Simulation summary

| Formula | System | Theory | Remark | Mean d(cation–OH) for OH bonded to 1 cation on the face with lower E_vac [angstrom] | Average partial charge (Bader) on OH attached to 1 cation on the face where the vacuum level is lower [e] |
|---|---|---|---|---|---|
| free-standing (-101) slab of monoclinic (P21/c) HfO₂ with 8 cation layers | 3 NH₃(ads) per side per cell, cell area 35 Å² | r2SCAN+rVV10 | not checked against measurements; some molecules are loosely bound and turn easily; sensitive to the arrangement of H | 2.13 | -0.72 |